Calculations on the (110) surface of W2PtPd3 (Pmm2) (9.0 Å film) with r²SCAN yield a surface energy γ of 2.10 J m⁻².